Relaxed structures from a DFT study of the reaction O-Co(EtCp)* + H2O → O-Co(OH)* + EtCpH (co-reactant's ligand exchange; following O-H* + Co(EtCp)2 → O-Co(EtCp)* + EtCpH; the grafted Co is bonded to one O and one OH of the surface) on α-cristobalite SiO2(101) with 4.9 single silanols per nm²

They can include metastable forms and reference structures, such as a clean host or a free molecule. Learned potentials proposed many of the starting structures, and made any amorphous part.

A slab (C7CoH24O64Si32, net moment 1 μB), relaxed in r2SCAN+rVV10 with the first 40 atoms held:
128
Lattice="12.8567 0 0 -2.0524 12.6918 0 0 0 25" pbc="T T F"
H 7.08 2.814 6
H 3.353 5.987 6
H -0.375 9.16 6
H 8.755 12.333 6
H 1.73 0.184 6.474
H 10.859 3.357 6.474
H 7.132 6.53 6.474
H 3.405 9.703 6.474
O 5.86 1.102 7.332
O 2.133 4.275 7.332
O 11.262 7.448 7.332
O 7.535 10.621 7.332
Si 6.589 2.542 7.355
Si 2.862 5.715 7.355
Si -0.866 8.888 7.355
Si 8.264 12.061 7.355
Si 2.254 0.295 7.843
O 9.267 0.518 7.774
Si 11.383 3.467 7.843
O 5.539 3.691 7.774
Si 7.656 6.64 7.843
O 1.812 6.864 7.774
Si 3.929 9.813 7.843
O 10.941 10.037 7.774
O 0 2.816 7.898
O 9.129 5.989 7.898
O 5.402 9.162 7.898
O 1.675 12.335 7.898
Si 5.232 0.017 8.345
O 2.383 1.84 8.29
Si 1.505 3.19 8.345
O 11.512 5.013 8.29
Si 10.634 6.363 8.345
O 7.785 8.186 8.29
Si 6.907 9.536 8.345
O 4.058 11.358 8.29
O 7.806 2.577 8.414
O 4.078 5.75 8.414
O 0.351 8.923 8.414
O 9.481 12.096 8.414
Si 9.104 1.719 8.854
O 10.406 2.675 8.864
Si 5.377 4.89 8.855
O 6.679 5.847 8.864
Si 1.652 8.067 8.857
O 2.957 9.018 8.862
Si 10.781 11.238 8.852
O -0.778 12.197 8.862
O 5.277 0.698 9.797
O 1.514 3.816 9.834
O 10.646 6.997 9.828
O 6.91 10.172 9.829
O 10.587 10.661 10.348
O 8.914 1.147 10.358
O 5.179 4.314 10.352
O 1.472 7.515 10.367
O 1.711 11.704 11.093
Si 4.535 0.429 11.197
O -0.013 2.22 11.266
Si 0.834 3.602 11.278
O 9.16 5.358 11.251
Si 9.959 6.769 11.264
O 5.461 8.516 11.272
Si 6.24 9.935 11.272
O 3.516 1.643 11.497
O -0.134 4.856 11.602
O 8.949 7.989 11.586
O 5.212 11.14 11.608
Si 9.357 1.365 11.902
Si 5.614 4.514 11.9
Si 1.909 7.783 11.908
Si 11.068 10.895 11.88
O -0.314 10.316 12.138
O 10.82 0.76 12.194
O 7.095 3.934 12.167
O 3.367 7.158 12.214
O -1.707 12.469 12.232
O 5.699 0.479 12.329
O 9.462 2.932 12.275
O 5.708 6.08 12.28
O 2.033 9.346 12.261
Si 12.372 1.147 12.395
O 1.979 3.572 12.424
Si 8.641 4.317 12.389
O 11.108 6.791 12.403
Si 4.928 7.484 12.414
O 7.405 9.978 12.397
Si 1.238 10.764 12.356
Si 3.305 2.685 12.721
Si 8.735 9.115 12.733
Si 4.943 12.306 12.693
O 8.287 0.572 12.836
O 4.564 3.702 12.828
Si -0.398 5.968 12.75
O 0.836 7.009 12.85
O 10.009 10.105 12.826
O 1.58 11.593 13.669
O -0.226 1.793 13.87
O 8.881 5.003 13.851
O 5.218 8.148 13.876
H 3.278 0.9 14.059
O 3.018 1.841 14.08
O 4.553 11.579 14.136
H 0.687 1.733 14.185
H 9.789 4.959 14.182
O -0.728 5.24 14.171
H 6.144 8.116 14.158
O 8.392 8.39 14.156
H -0.316 4.387 14.342
H 8.767 7.516 14.306
H 5.113 10.83 14.377
H -0.068 9.273 14.793
Co 2.732 11.026 15.045
H -0.565 11.739 15.064
H 2.416 8.216 15.389
H 10.889 10.724 15.417
C -0.965 10.99 15.75
C -0.067 9.759 15.775
C 2.458 9.15 15.928
C 1.348 10.025 16.179
H 4.622 9.382 16.35
C 3.617 9.772 16.432
H -0.48 9.017 16.469
H -1.051 11.441 16.74
C 1.847 11.164 16.905
C 3.243 11.017 17.051
H 1.261 12.011 17.227
H 3.915 11.722 17.516

A slab (C7CoH24O64Si32, net moment 1 μB), relaxed in r2SCAN+rVV10 with the first 40 atoms held:
128
Lattice="12.8567 0 0 -2.0524 12.6918 0 0 0 25" pbc="T T F"
H 7.08 2.814 6
H 3.353 5.987 6
H -0.375 9.16 6
H 8.755 12.333 6
H 1.73 0.184 6.474
H 10.859 3.357 6.474
H 7.132 6.53 6.474
H 3.405 9.703 6.474
O 5.86 1.102 7.332
O 2.133 4.275 7.332
O 11.262 7.448 7.332
O 7.535 10.621 7.332
Si 6.589 2.542 7.355
Si 2.862 5.715 7.355
Si -0.866 8.888 7.355
Si 8.264 12.061 7.355
Si 2.254 0.295 7.843
O 9.267 0.518 7.774
Si 11.383 3.467 7.843
O 5.539 3.691 7.774
Si 7.656 6.64 7.843
O 1.812 6.864 7.774
Si 3.929 9.813 7.843
O 10.941 10.037 7.774
O 0 2.816 7.898
O 9.129 5.989 7.898
O 5.402 9.162 7.898
O 1.675 12.335 7.898
Si 5.232 0.017 8.345
O 2.383 1.84 8.29
Si 1.505 3.19 8.345
O 11.512 5.013 8.29
Si 10.634 6.363 8.345
O 7.785 8.186 8.29
Si 6.907 9.536 8.345
O 4.058 11.358 8.29
O 7.806 2.577 8.414
O 4.078 5.75 8.414
O 0.351 8.923 8.414
O 9.481 12.096 8.414
Si 9.103 1.718 8.857
O 10.406 2.673 8.865
Si 5.377 4.892 8.857
O 6.681 5.846 8.864
Si 1.651 8.068 8.857
O 2.958 9.016 8.862
Si 10.78 11.238 8.852
O -0.778 12.196 8.862
O 5.274 0.692 9.8
O 1.514 3.813 9.835
O 10.645 6.992 9.83
O 6.932 10.173 9.825
O 10.578 10.661 10.347
O 8.908 1.148 10.362
O 5.178 4.339 10.364
O 1.458 7.528 10.369
O 1.727 11.684 11.106
Si 4.541 0.413 11.205
O 5.483 8.492 11.24
O -0.008 2.2 11.259
Si 0.833 3.587 11.277
O 9.177 5.335 11.255
Si 9.965 6.753 11.267
Si 6.255 9.917 11.258
O 3.524 1.626 11.511
O -0.142 4.833 11.607
O 8.948 7.966 11.594
O 5.214 11.114 11.575
Si 9.346 1.346 11.911
Si 5.609 4.525 11.916
Si 1.904 7.777 11.91
Si 11.065 10.883 11.878
O -0.316 10.304 12.119
O 10.816 0.752 12.192
O 7.091 3.945 12.176
O 3.37 7.156 12.179
O -1.712 12.455 12.244
O 5.71 0.456 12.333
O 9.439 2.909 12.303
O 5.702 6.085 12.332
O 2.028 9.334 12.298
Si 12.368 1.137 12.393
O 1.978 3.557 12.422
Si 8.641 4.309 12.4
O 11.117 6.781 12.403
Si 4.923 7.495 12.399
O 7.407 9.959 12.394
Si 1.231 10.754 12.369
Si 3.307 2.676 12.727
Si 8.737 9.097 12.738
Si 4.944 12.259 12.681
O 8.285 0.528 12.838
O 4.561 3.699 12.833
Si -0.395 5.951 12.753
O 0.847 6.98 12.848
O 10.009 10.09 12.825
O 1.534 11.588 13.686
O 5.179 8.234 13.84
O -0.229 1.795 13.863
O 8.885 5.007 13.855
H 3.256 0.892 14.065
O 3.018 1.839 14.092
O 4.537 11.463 14.082
H 0.687 1.746 14.171
H 9.794 4.971 14.182
O -0.728 5.224 14.174
H 6.09 8.177 14.165
O 8.396 8.375 14.161
H 4.925 10.578 14.171
H -0.337 4.359 14.333
H 8.742 7.485 14.297
H 0.08 9.034 14.619
Co 2.725 11.254 15.105
H 11.314 9.138 15.296
C -0.481 9.184 15.543
H -0.462 11.341 15.531
H -0.253 8.351 16.211
H 2.21 8.676 16.195
C -0.141 10.524 16.184
C 2.338 9.713 16.466
C 1.31 10.71 16.494
H 4.534 9.874 16.767
C 3.564 10.349 16.759
C 1.925 11.957 16.876
H 3.464 0.212 16.968
C 3.308 11.74 17.032
H -0.708 10.641 17.116
H 4.052 12.485 17.268

A slab (C7CoH24O64Si32, net moment 1 μB), relaxed in r2SCAN+rVV10 with the first 40 atoms held:
128
Lattice="12.8567 0 0 -2.0524 12.6918 0 0 0 25" pbc="T T F"
H 7.08 2.814 6
H 3.353 5.987 6
H -0.375 9.16 6
H 8.755 12.333 6
H 1.73 0.184 6.474
H 10.859 3.357 6.474
H 7.132 6.53 6.474
H 3.405 9.703 6.474
O 5.86 1.102 7.332
O 2.133 4.275 7.332
O 11.262 7.448 7.332
O 7.535 10.621 7.332
Si 6.589 2.542 7.355
Si 2.862 5.715 7.355
Si -0.866 8.888 7.355
Si 8.264 12.061 7.355
Si 2.254 0.295 7.843
O 9.267 0.518 7.774
Si 11.383 3.467 7.843
O 5.539 3.691 7.774
Si 7.656 6.64 7.843
O 1.812 6.864 7.774
Si 3.929 9.813 7.843
O 10.941 10.037 7.774
O 0 2.816 7.898
O 9.129 5.989 7.898
O 5.402 9.162 7.898
O 1.675 12.335 7.898
Si 5.232 0.017 8.345
O 2.383 1.84 8.29
Si 1.505 3.19 8.345
O 11.512 5.013 8.29
Si 10.634 6.363 8.345
O 7.785 8.186 8.29
Si 6.907 9.536 8.345
O 4.058 11.358 8.29
O 7.806 2.577 8.414
O 4.078 5.75 8.414
O 0.351 8.923 8.414
O 9.481 12.096 8.414
Si 9.104 1.719 8.854
O 10.406 2.675 8.864
Si 5.377 4.89 8.854
O 6.679 5.847 8.864
Si 1.652 8.067 8.857
O 2.957 9.018 8.862
Si 10.781 11.238 8.852
O -0.778 12.197 8.862
O 5.277 0.7 9.796
O 1.515 3.817 9.834
O 10.647 6.997 9.828
O 6.906 10.172 9.83
O 10.587 10.66 10.348
O 8.916 1.147 10.358
O 5.179 4.31 10.35
O 1.471 7.515 10.366
O 1.714 11.704 11.091
Si 4.535 0.43 11.196
O -0.011 2.221 11.268
Si 0.835 3.604 11.278
O 9.158 5.362 11.251
Si 9.959 6.771 11.264
O 5.462 8.519 11.281
Si 6.24 9.938 11.276
O 3.514 1.642 11.496
O -0.132 4.858 11.602
O 8.951 7.993 11.585
O 5.214 11.143 11.617
Si 9.362 1.369 11.9
Si 5.615 4.511 11.897
Si 1.91 7.782 11.907
Si 11.071 10.895 11.879
O -0.311 10.316 12.136
O 10.823 0.762 12.194
O 7.097 3.931 12.165
O 3.367 7.155 12.212
O -1.703 12.469 12.228
O 5.7 0.483 12.327
O 9.468 2.936 12.269
O 5.71 6.077 12.273
O 2.036 9.345 12.26
Si 12.375 1.147 12.396
O 1.981 3.575 12.423
Si 8.642 4.318 12.387
O 11.108 6.791 12.403
Si 4.928 7.48 12.416
O 7.41 9.984 12.397
Si 1.241 10.763 12.354
Si 3.306 2.685 12.72
Si -0.397 5.97 12.75
Si 8.737 9.118 12.733
Si 4.945 12.315 12.696
O 8.29 0.58 12.836
O 4.567 3.7 12.827
O 10.013 10.106 12.828
O 0.836 7.01 12.85
O 1.583 11.593 13.666
O -0.221 1.789 13.871
O 8.882 5.002 13.85
O 5.216 8.131 13.884
H 3.278 0.901 14.058
O 3.015 1.841 14.079
O 4.555 11.606 14.147
H 0.693 1.731 14.185
H 9.79 4.959 14.18
O -0.728 5.241 14.17
H 6.142 8.108 14.162
O 8.39 8.392 14.154
H -0.309 4.392 14.346
H 8.768 7.519 14.308
H 5.144 10.896 14.429
H -0.083 9.289 14.822
Co 2.735 11.031 15.044
H -0.547 11.766 15.058
H 2.393 8.226 15.387
H 10.895 10.773 15.43
C -0.071 9.79 15.796
C -0.954 11.032 15.756
C 2.449 9.159 15.928
C 1.349 10.043 16.19
H 4.617 9.367 16.336
C 3.618 9.768 16.425
H -0.491 9.065 16.505
H -1.031 11.499 16.739
C 1.862 11.175 16.915
C 3.258 11.017 17.047
H 1.286 12.026 17.246
H 3.94 11.716 17.505

A slab (C7CoH26O65Si32, net moment 1 μB), relaxed in r2SCAN+rVV10 with the first 40 atoms held:
131
Lattice="12.8567 0 0 -2.0524 12.6918 0 0 0 25" pbc="T T F"
H 7.08 2.814 6
H 3.353 5.987 6
H -0.375 9.16 6
H 8.755 12.333 6
H 1.73 0.184 6.474
H 10.859 3.357 6.474
H 7.132 6.53 6.474
H 3.405 9.703 6.474
O 5.86 1.102 7.332
O 2.133 4.275 7.332
O 11.262 7.448 7.332
O 7.535 10.621 7.332
Si 6.589 2.542 7.355
Si 2.862 5.715 7.355
Si -0.866 8.888 7.355
Si 8.264 12.061 7.355
Si 2.254 0.294 7.843
O 9.266 0.518 7.774
Si 11.383 3.467 7.843
O 5.539 3.691 7.774
Si 7.656 6.64 7.843
O 1.812 6.864 7.774
Si 3.929 9.813 7.843
O 10.942 10.037 7.774
O 0 2.816 7.898
O 9.129 5.989 7.898
O 5.402 9.162 7.898
O 1.675 12.335 7.898
Si 5.232 0.017 8.345
O 2.383 1.84 8.29
Si 1.505 3.19 8.345
O 11.512 5.013 8.29
Si 10.634 6.363 8.345
O 7.785 8.186 8.29
Si 6.907 9.536 8.345
O 4.058 11.358 8.29
O 7.806 2.577 8.414
O 4.078 5.75 8.414
O 0.351 8.923 8.414
O 9.48 12.096 8.414
Si 9.109 1.723 8.844
O 10.408 2.679 8.863
Si 5.377 4.891 8.856
O 6.678 5.849 8.864
Si 1.648 8.066 8.854
O 2.956 9.014 8.864
Si 10.779 11.237 8.85
O -0.776 12.193 8.864
O 5.271 0.629 9.834
O 1.545 3.842 9.82
O 10.659 7.013 9.821
O 6.894 10.156 9.84
O 8.946 1.146 10.343
O 1.431 7.493 10.347
O 10.558 10.66 10.34
O 5.195 4.314 10.357
O 0.12 2.156 11.216
O 9.153 5.39 11.221
Si 4.599 0.389 11.279
Si 0.888 3.581 11.263
Si 9.978 6.782 11.258
Si 6.264 9.959 11.31
O 1.765 11.675 11.301
O 5.471 8.547 11.362
O 3.591 1.62 11.565
O -0.151 4.771 11.603
O 8.984 8.004 11.602
O 5.274 11.188 11.663
Si 9.455 1.412 11.855
Si 5.663 4.512 11.897
Si 1.909 7.705 11.881
Si 11.1 10.853 11.855
O -0.302 10.206 12.032
O 10.909 0.778 12.129
O 7.143 3.916 12.145
O 3.375 7.052 12.085
O 9.569 2.984 12.194
O -1.632 12.421 12.231
O 5.764 6.082 12.272
O 2.058 9.251 12.286
O 5.767 0.452 12.406
Si 12.468 1.116 12.355
O 2.04 3.591 12.399
Si 8.686 4.327 12.357
O 11.134 6.757 12.391
Si 4.901 7.439 12.399
O 7.454 9.996 12.408
Si 1.217 10.645 12.455
Si 3.356 2.706 12.742
Si -0.394 5.899 12.739
O 8.394 0.676 12.825
O 4.621 3.715 12.846
O 0.866 6.904 12.832
Si 8.768 9.121 12.756
O 10.05 10.101 12.841
Si 5.078 12.367 12.756
O -0.149 1.792 13.82
O 8.924 4.985 13.829
O 4.99 8.025 13.926
O 1.389 11.297 13.89
H 0.763 1.75 14.148
O 3.016 1.924 14.13
H 3.313 1.004 14.205
H 9.835 4.958 14.153
O -0.735 5.179 14.163
O 8.432 8.411 14.182
H -0.37 4.298 14.307
H 5.878 8.148 14.283
O 4.921 11.744 14.262
H 8.808 7.54 14.35
H -1.06 8.948 14.437
H -1.385 11.735 14.746
H 5.693 11.812 14.829
H 3.649 9.088 14.861
H 3.729 10.626 14.862
C -0.49 9.134 15.336
O 3.283 9.873 15.302
Co 1.325 10.069 15.342
H 0.755 7.297 15.557
C -1.43 11.521 15.818
C 0.465 8.271 15.918
H 10.388 11.23 16.017
C -0.546 10.352 16.111
H 1.985 0.417 16.393
H 0.282 0.894 16.361
C 0.968 0.083 16.608
C 1.028 8.967 17.036
C 0.37 10.215 17.193
H 1.849 8.613 17.642
H -1.157 12.6 17.683
H 0.585 10.954 17.948

A slab (C7CoH26O65Si32, net moment 1 μB), relaxed in r2SCAN+rVV10 with the first 40 atoms held:
131
Lattice="12.8567 0 0 -2.0524 12.6918 0 0 0 25" pbc="T T F"
H 7.08 2.814 6
H 3.353 5.987 6
H -0.375 9.16 6
H 8.755 12.333 6
H 1.73 0.184 6.474
H 10.859 3.357 6.474
H 7.132 6.53 6.474
H 3.405 9.703 6.474
O 5.86 1.102 7.332
O 2.133 4.275 7.332
O 11.262 7.448 7.332
O 7.535 10.621 7.332
Si 6.589 2.542 7.355
Si 2.862 5.715 7.355
Si -0.866 8.888 7.355
Si 8.264 12.061 7.355
Si 2.254 0.294 7.843
O 9.266 0.518 7.774
Si 11.383 3.467 7.843
O 5.539 3.691 7.774
Si 7.656 6.64 7.843
O 1.812 6.864 7.774
Si 3.929 9.813 7.843
O 10.942 10.037 7.774
O 0 2.816 7.898
O 9.129 5.989 7.898
O 5.402 9.162 7.898
O 1.675 12.335 7.898
Si 5.232 0.017 8.345
O 2.383 1.84 8.29
Si 1.505 3.19 8.345
O 11.512 5.013 8.29
Si 10.634 6.363 8.345
O 7.785 8.186 8.29
Si 6.907 9.536 8.345
O 4.058 11.358 8.29
O 7.806 2.577 8.414
O 4.078 5.75 8.414
O 0.351 8.923 8.414
O 9.48 12.096 8.414
Si 9.105 1.72 8.848
Si 5.38 4.895 8.848
O 10.409 2.673 8.865
O 6.681 5.85 8.864
Si 1.649 8.066 8.855
O 2.955 9.016 8.863
Si 10.776 11.237 8.85
O -0.777 12.191 8.865
O 5.238 0.637 9.84
O 1.542 3.802 9.839
O 10.676 7.008 9.821
O 6.933 10.176 9.826
O 8.902 1.152 10.346
O 5.208 4.325 10.349
O 10.531 10.659 10.336
O 1.459 7.484 10.351
O 9.269 5.288 11.205
O 5.494 8.492 11.228
O 1.773 11.625 11.244
Si 4.602 0.343 11.299
O 0.126 2.104 11.264
Si 0.901 3.525 11.289
Si 10.022 6.721 11.259
Si 6.287 9.902 11.272
O -0.129 4.719 11.639
O 8.971 7.889 11.617
O 5.268 11.095 11.649
O 3.596 1.554 11.691
Si 9.425 1.338 11.865
Si 5.714 4.541 11.87
Si 1.946 7.687 11.885
Si 11.081 10.795 11.852
O 10.889 0.692 12.047
O -0.314 10.146 11.964
O 7.183 3.919 12.109
O 3.421 7.059 12.103
O 9.562 2.894 12.276
O 5.822 6.1 12.269
O 2.054 9.231 12.307
O -1.655 12.351 12.289
O 5.791 0.381 12.404
Si 12.43 1.041 12.36
O 2.065 3.541 12.417
Si 8.733 4.276 12.357
O 11.185 6.737 12.384
Si 4.957 7.461 12.363
O 7.454 9.9 12.389
Si 1.189 10.613 12.401
O 8.382 0.572 12.831
Si 3.423 2.733 12.772
O 4.665 3.763 12.823
Si -0.357 5.87 12.754
O 0.917 6.86 12.835
Si 8.765 9.027 12.752
O 10.048 10.004 12.821
Si 5.079 12.248 12.765
O -0.258 1.721 13.837
O 8.946 4.988 13.811
O 5.131 8.154 13.831
O 1.282 11.339 13.796
H 9.848 4.951 14.159
O -0.71 5.173 14.187
H 6.037 8.206 14.162
O 8.434 8.321 14.183
O 3.283 2.048 14.255
H -0.359 4.288 14.334
H 8.726 7.409 14.294
H 4.642 10.67 14.293
O 4.92 11.595 14.256
H 0.444 1.355 14.384
H -1.074 9.102 14.817
H 4.27 0.435 14.893
H 1.367 8.17 14.895
H 3.494 2.618 14.999
H -1.246 11.568 15.16
H 3.559 12.417 15.201
H 10.059 10.774 15.477
Co 1.767 10.857 15.519
O 2.682 12.619 15.585
C 1.457 8.855 15.726
C -1.06 9.526 15.826
C 11.087 10.876 15.824
H 3.639 8.804 16.212
C 0.358 9.591 16.3
C 2.652 9.19 16.414
H 11.244 8.821 16.459
H -1.792 11.315 16.824
C 0.885 10.393 17.343
C 2.302 10.183 17.372
H 2.997 10.716 18.006
H 0.34 11.088 17.962

A slab (C7CoH26O65Si32, net moment 1 μB), relaxed in r2SCAN+rVV10 with the first 40 atoms held:
131
Lattice="12.8567 0 0 -2.0524 12.6918 0 0 0 25" pbc="T T F"
H 7.08 2.814 6
H 3.353 5.987 6
H -0.375 9.16 6
H 8.755 12.333 6
H 1.73 0.184 6.474
H 10.859 3.357 6.474
H 7.132 6.53 6.474
H 3.405 9.703 6.474
O 5.86 1.102 7.332
O 2.133 4.275 7.332
O 11.262 7.448 7.332
O 7.535 10.621 7.332
Si 6.589 2.542 7.355
Si 2.862 5.715 7.355
Si -0.866 8.888 7.355
Si 8.264 12.061 7.355
Si 2.254 0.294 7.843
O 9.266 0.518 7.774
Si 11.383 3.467 7.843
O 5.539 3.691 7.774
Si 7.656 6.64 7.843
O 1.812 6.864 7.774
Si 3.929 9.813 7.843
O 10.942 10.037 7.774
O 0 2.816 7.898
O 9.129 5.989 7.898
O 5.402 9.162 7.898
O 1.675 12.335 7.898
Si 5.232 0.017 8.345
O 2.383 1.84 8.29
Si 1.505 3.19 8.345
O 11.512 5.013 8.29
Si 10.634 6.363 8.345
O 7.785 8.186 8.29
Si 6.907 9.536 8.345
O 4.058 11.358 8.29
O 7.806 2.577 8.414
O 4.078 5.75 8.414
O 0.351 8.923 8.414
O 9.48 12.096 8.414
Si 9.105 1.721 8.847
Si 10.776 11.238 8.849
O 10.408 2.675 8.864
Si 5.377 4.891 8.859
O 6.68 5.845 8.865
Si 1.65 8.07 8.861
O 2.959 9.014 8.862
O -0.776 12.191 8.865
O 5.31 0.636 9.824
O 1.533 3.803 9.841
O 10.66 7.001 9.824
O 6.912 10.163 9.833
O 8.906 1.15 10.344
O 10.531 10.67 10.338
O 5.18 4.329 10.365
O 1.449 7.558 10.383
Si 4.595 0.351 11.236
O 0.044 2.153 11.247
O 9.187 5.328 11.216
O 1.753 11.636 11.175
Si 0.876 3.543 11.289
Si 9.98 6.74 11.257
O 5.496 8.468 11.264
Si 6.259 9.897 11.279
O 3.573 1.578 11.491
O -0.103 4.779 11.642
O 8.96 7.942 11.6
O 5.228 11.089 11.64
Si 9.381 1.363 11.874
Si 5.631 4.5 11.913
Si 1.897 7.776 11.928
Si 11.045 10.852 11.861
O -0.346 10.22 12.025
O 10.84 0.728 12.117
O 7.121 3.929 12.15
O 3.364 7.146 12.165
O 9.505 2.926 12.262
O 5.694 6.056 12.344
O -1.69 12.415 12.266
O 5.733 0.38 12.393
Si 12.384 1.099 12.372
O 2.024 3.48 12.432
Si 8.671 4.303 12.368
O 11.134 6.74 12.389
Si 4.917 7.469 12.412
O 2.001 9.318 12.392
O 7.423 9.928 12.4
Si 1.159 10.717 12.399
Si 3.366 2.613 12.716
Si 8.743 9.063 12.75
Si 5.031 12.253 12.745
O 8.317 0.595 12.814
O 4.606 3.647 12.839
Si -0.384 5.913 12.762
O 10.008 10.064 12.826
O 0.851 6.95 12.857
O 1.261 11.593 13.728
O -0.279 1.778 13.844
O 8.907 5.008 13.822
H 3.092 0.737 13.865
O 5.126 8.183 13.866
O 3.169 1.704 14.063
H 9.811 4.965 14.162
O -0.734 5.207 14.189
H 6.036 8.219 14.19
O 8.426 8.34 14.174
O 4.88 11.604 14.239
H 0.572 1.632 14.271
H 8.724 7.429 14.281
H 4.646 10.668 14.284
H -0.35 4.341 14.361
H -1.255 9.419 14.807
H 1.137 8.4 14.859
H -1.292 11.91 15.079
H 4.482 0.788 15.202
H 3.637 12.489 15.222
H 9.977 11.202 15.404
Co 1.706 11.076 15.487
O 4.859 0.033 15.686
C 1.268 9.083 15.685
C -1.209 9.877 15.799
C 11.006 11.26 15.757
H 3.441 8.902 16.177
C 0.213 9.881 16.26
C 2.478 9.346 16.376
H 11.067 9.222 16.46
H -1.857 11.728 16.744
C 2.184 10.353 17.337
C 0.784 10.651 17.303
H 0.277 11.372 17.925
H 2.907 10.847 17.969

A slab (C7CoH24O64Si32, net moment 3 μB), relaxed in r2SCAN+rVV10 with the first 40 atoms held:
128
Lattice="12.8567 0 0 -2.0524 12.6918 0 0 0 25" pbc="T T F"
H 7.08 2.814 6
H 3.353 5.987 6
H -0.375 9.16 6
H 8.755 12.333 6
H 1.73 0.184 6.474
H 10.859 3.357 6.474
H 7.132 6.53 6.474
H 3.405 9.703 6.474
O 5.86 1.102 7.332
O 2.133 4.275 7.332
O 11.262 7.448 7.332
O 7.535 10.621 7.332
Si 6.589 2.542 7.355
Si 2.862 5.715 7.355
Si -0.866 8.888 7.355
Si 8.264 12.061 7.355
Si 2.254 0.294 7.843
O 9.266 0.518 7.774
Si 11.383 3.467 7.843
O 5.539 3.691 7.774
Si 7.656 6.64 7.843
O 1.812 6.864 7.774
Si 3.929 9.813 7.843
O 10.942 10.037 7.774
O 0 2.816 7.898
O 9.129 5.989 7.898
O 5.402 9.162 7.898
O 1.675 12.335 7.898
Si 5.232 0.017 8.345
O 2.383 1.84 8.29
Si 1.505 3.19 8.345
O 11.512 5.013 8.29
Si 10.634 6.363 8.345
O 7.785 8.186 8.29
Si 6.907 9.536 8.345
O 4.058 11.358 8.29
O 7.806 2.577 8.414
O 4.078 5.75 8.414
O 0.351 8.923 8.414
O 9.48 12.096 8.414
Si 9.105 1.72 8.852
O 10.407 2.676 8.864
Si 5.376 4.889 8.855
O 6.679 5.847 8.865
Si 1.652 8.068 8.858
O 2.957 9.018 8.862
Si 10.779 11.238 8.852
O -0.777 12.194 8.863
O 5.284 0.68 9.808
O 1.517 3.821 9.831
O 10.65 7 9.826
O 6.91 10.167 9.832
O 5.179 4.305 10.349
O 10.563 10.664 10.345
O 8.921 1.148 10.354
O 1.47 7.523 10.371
O 1.718 11.685 11.113
Si 4.548 0.407 11.212
O 9.164 5.355 11.238
O 0.02 2.199 11.261
Si 0.846 3.594 11.277
Si 9.964 6.765 11.261
O 5.463 8.51 11.275
Si 6.244 9.927 11.277
O 3.532 1.623 11.511
O -0.135 4.833 11.611
O 8.951 7.981 11.588
O 5.226 11.137 11.62
Si 9.379 1.372 11.892
Si 5.623 4.501 11.895
Si 1.91 7.773 11.914
Si 11.057 10.88 11.873
O -0.33 10.274 12.092
O 10.839 0.759 12.179
O 7.107 3.923 12.153
O 3.37 7.15 12.206
O -1.694 12.449 12.24
O 9.486 2.938 12.264
O 5.714 6.068 12.27
O 2.027 9.335 12.292
O 5.701 0.437 12.358
Si 12.392 1.135 12.392
O 2 3.573 12.413
Si 8.651 4.315 12.379
O 11.114 6.78 12.399
Si 4.932 7.47 12.412
O 7.407 9.965 12.405
Si 1.205 10.741 12.354
Si 3.317 2.677 12.724
Si 8.735 9.101 12.74
Si 4.977 12.303 12.709
O 8.306 0.59 12.827
O 4.582 3.686 12.83
Si -0.397 5.953 12.753
O 0.842 6.986 12.849
O 10.005 10.095 12.828
O 1.477 11.56 13.694
O 8.885 5.004 13.839
O -0.212 1.788 13.864
O 5.217 8.119 13.879
H 3.224 0.891 14.056
O 3.012 1.843 14.086
H 0.7 1.735 14.184
H 9.789 4.956 14.177
O -0.735 5.234 14.176
H 6.14 8.091 14.168
O 8.398 8.373 14.161
O 4.64 11.607 14.177
H 8.77 7.497 14.308
H -0.321 4.384 14.357
H 5.257 10.927 14.474
H -0.118 8.917 14.864
Co 2.696 10.984 15.015
H -0.738 11.343 15.199
H 2.431 8.044 15.326
H 10.771 10.252 15.55
C 2.426 8.958 15.904
C -0.133 9.371 15.861
C -1.09 10.558 15.873
H 4.588 9.258 16.342
C 1.271 9.703 16.262
C 3.571 9.613 16.428
H -0.511 8.59 16.532
H -1.18 10.985 16.874
C 1.713 10.851 16.977
C 3.133 10.795 17.092
H 1.083 11.636 17.366
H 3.754 11.505 17.618
